Computed values

Q: What does r2SCAN+rVV10 give for AlSb2Te2BrCl4 (space group C2/c)?
A: The density is 4.29 g/cm³, the energy above competing phases is -9 meV/atom and the cohesive energy is 3.14 eV/atom.

Q: What does PBE0 give for BaC4O4 (space group I4/mcm)?
A: The net magnetic moment is 0.00 μB per atom.

Task: estimate the r2SCAN+U result for iron oxyfluoride (FeOF) (space group Pmn21).
Answer: density 4.55 g/cm³
When FeOF (rutile, P42/mnm) is measured, the density is 4.55 g/cm³ (single crystal, X-ray density, X-ray cell).

Task: estimate the r2SCAN meta-GGA result for silver chloroplatinate (Ag2PtCl6) (space group P-31m).
Answer: formation energy -0.63 eV per atom
Experiment gives Ag2PtCl6 (Fm-3m) a formation enthalpy of -527 kJ/mol (single crystal, 298 K).

Q: What does r2SCAN meta-GGA give for KYP2O6 (space group P-31c)?
A: The volume is 15.0 Å³ per atom.

Q: What does GGA-PBE give for PdIn (space group Pm-3m)?
A: The density is 10.17 g/cm³, the cohesive energy is 3.50 eV/atom and the states at Fermi level is 0.40 per eV per atom.

Q: What does r2SCAN+U give for LiNiCr(BO3)2 (space group R3)?
A: The net magnetic moment is 0.09 μB per atom.

Task: estimate the HSE06 hybrid DFT result for cadmium sulphate (CdSO4) (space group P6222).
Answer: calculated least direct gap 5.43 eV

Task: estimate the r2SCAN+rVV10 result for Ni3Te (space group I4/mmm) (remark: the magnetic order is undecided).
Answer: largest atomic moment 1.05 μB, magnetisation 0.00 T, size of the spin polarisation at Fermi level 0.0 % and lead of parallel spins over the best other order -1.9 meV per magnetic atom

Q: What does HSE06 hybrid DFT give for LiMnF4 (space group P21/c)?
A: The calculated least direct gap is 4.45 eV.

Task: estimate the r2SCAN+rVV10 result for Ba4Zr3S10 (space group I4/mmm).
Answer: formation energy -2.19 eV per atom

Q: What does HSE06 hybrid DFT give for SrYbHf2O6 (space group R3)?
A: The calculated band gap is 2.16 eV.

Q: What does GGA-PBE give for Hg3Te2Br2 (space group I213)?
A: The calculated least direct gap is 1.79 eV.
When it is measured, the band gap is 2.7 eV (cubic).

Task: estimate the r2SCAN+rVV10 result for Rb2Be2O3 (space group Pnma).
Answer: volume 15.3 Å³ per atom

Task: estimate the r2SCAN+rVV10 result for CoIr2Zn5 (space group Pbam).
Answer: net magnetic moment 0.14 μB per atom

Q: What does r2SCAN meta-GGA give for Pd3Pb2Te2 (space group R-3m)?
A: The formation energy is -0.38 eV per atom.